cubic Mo3Si(100) on top of D88 Ti5Si3(10-10) by r2SCAN+rVV10 -> W_sep 4.42 J m-2, d_min (film–substrate) 2.36 Å, work function of Mo3Si minus that of Ti5Si3 0.487 eV
zinc-blende ZnTe(110) on top of cubic ScPdSb(100), coincidence cell 3 by r2SCAN+rVV10 -> W_sep 0.689 J m-2, d_min (film–substrate) 2.60 Å, dipole potential step across the interface 0.513 eV
cubic CoAl(110) on top of cubic CaO(100) by r2SCAN+rVV10 (remark: this method failed a lab check: work of separation) -> W_sep 0.788 J m-2
hexagonal MgTe(10-10) on top of tetragonal La2O2Te(101) by r2SCAN+rVV10 -> W_sep 0.702 J m-2, d_min (film–substrate) 1.95 Å, dipole potential step across the interface 3.00 eV
α-Al(110) on top of tetragonal GeO2(110), coincidence cell 3 by r2SCAN+rVV10 (remark: this method failed a lab check: work of separation) -> W_sep 1.85 J m-2
cubic InAs(110) on top of orthorhombic BaNb2O6(010) by r2SCAN+rVV10 -> W_sep 0.784 J m-2, d_min (film–substrate) 2.16 Å, dipole potential step across the interface 0.419 eV
hexagonal Mg(0001) on top of cubic CoSi2(111) by r2SCAN+rVV10 -> W_sep 2.00 J m-2, d_min (film–substrate) 2.59 Å, work function of Mg minus that of CoSi2 -1.37 eV
rhombohedral Al2O3(0001) on top of α-Cr2O3(0001) by r2SCAN+rVV10 -> W_sep 3.68 J m-2, d_min (film–substrate) 1.98 Å, dipole potential step across the interface 0.451 eV
cubic NaCl(110) on top of monoclinic Te2O5(001), coincidence cell 2 by r2SCAN+rVV10 -> W_sep 0.451 J m-2, d_min (film–substrate) 2.26 Å, dipole potential step across the interface 0.134 eV
Fm-3m Ca(111) on F-43m BAs(111)B by r2SCAN+rVV10 (remark: this method failed a lab check: work of separation) -> W_sep 2.24 J m-2
cubic BaF2(110) on top of orthorhombic Sc2Se3(001) by r2SCAN+rVV10 -> W_sep 0.994 J m-2, d_min (film–substrate) 1.98 Å, dipole potential step across the interface -1.68 eV
Cmcm InBr(010) on P4/nmm BaHBr(001) by r2SCAN+rVV10 -> W_sep 0.289 J m-2, d_min (film–substrate) 3.01 Å, dipole potential step across the interface -0.342 eV
tetragonal LaOCl(001) on top of monoclinic Ga2O3(100) by r2SCAN+rVV10 -> W_sep 0.341 J m-2, d_min (film–substrate) 2.71 Å, dipole potential step across the interface -0.383 eV
P-31m BaSb2O6(10-12) on I41/a AgTcO4(001) by r2SCAN+rVV10 -> W_sep 0.832 J m-2, d_min (film–substrate) 2.14 Å, dipole potential step across the interface 0.299 eV
cubic KBr(100) on top of orthorhombic Ca2SnO4(010), coincidence cell 3 by r2SCAN+rVV10 -> W_sep 0.711 J m-2, d_min (film–substrate) 2.53 Å, dipole potential step across the interface 0.162 eV
cubic LaTe(100) on top of cubic NaF(100) by r2SCAN+rVV10 (remark: this method failed a lab check: work of separation) -> W_sep 0.483 J m-2
trigonal La2O3(01-11) on top of tetragonal Th2N2Te(101) by r2SCAN+rVV10 -> W_sep 1.40 J m-2, d_min (film–substrate) 2.36 Å, dipole potential step across the interface -0.00718 eV
cubic KBr(100) on top of monoclinic SrBi2O4(100) by r2SCAN+rVV10 -> W_sep 0.208 J m-2, d_min (film–substrate) 3.10 Å, dipole potential step across the interface -0.0493 eV
cubic TaC(100) on top of cubic SrO(100) by r2SCAN+rVV10 (remark: this method failed a lab check: work of separation) -> W_sep 0.833 J m-2
cubic NaCl(100) on top of trigonal Pr2O3(0001) by r2SCAN+rVV10 -> W_sep 0.376 J m-2, d_min (film–substrate) 2.40 Å, dipole potential step across the interface -0.542 eV
hexagonal BN(0001) on top of rhombohedral Sb2Te3(0001) by r2SCAN+rVV10 -> W_sep 0.287 J m-2, d_min (film–substrate) 3.67 Å, dipole potential step across the interface -0.279 eV
hexagonal BN(0001) on top of monoclinic SrBi2O4(100) by r2SCAN+rVV10 -> W_sep 0.298 J m-2, d_min (film–substrate) 3.34 Å, dipole potential step across the interface -0.0351 eV
1T-PdTe2(0001) on top of rock-salt MgO(100) by r2SCAN+rVV10 (remark: this method failed a lab check: work of separation) -> W_sep 0.373 J m-2
hexagonal C(0001) on top of rock-salt KH(100) by r2SCAN+rVV10 (remark: this method failed a lab check: work of separation) -> W_sep 0.228 J m-2